- M-phase (P21/c) Hf0.5Zr0.5O2 (111) film with 8 layers of metal ions and vacuum on both sides, layer-by-layer Hf/Zr alternation, 4 O per surface exchanged for F (2 F per O) in a 49 Å² cell: one-shot HSE06 on r²SCAN+rVV10 orbitals and geometries (remark: not checked against measurements; the k-mesh can miss a band edge) electron affinity (from the bulk band edge, face with the higher vacuum level) 5.16 eV, electron affinity (from the bulk band edge, face with the lower vacuum level) 5.14 eV
- a free-standing (-111) film of 5 cation layers cut from monoclinic (P21/c) HfO2, with 4 H2O taken up on each face per 44 Å² cell: r²SCAN+rVV10 (remark: not checked against measurements; some molecules are loosely bound and turn easily; sensitive to the arrangement of H; the k-mesh can miss a band edge) electron affinity (from the bulk band edge, face with the higher vacuum level) 0.92 eV, electron affinity (from the bulk band edge, face with the lower vacuum level) 0.86 eV
- M-phase (P21/c) ZrO2 (-111) film with 8 layers of metal ions and vacuum on both sides, lateral cell dimensions optimized, as-cut areas used, no adsorbates: r²SCAN+rVV10 (remark: not checked against measurements; the k-mesh can miss a band edge) electron affinity (from the bulk band edge, mean of both faces) 3.02 eV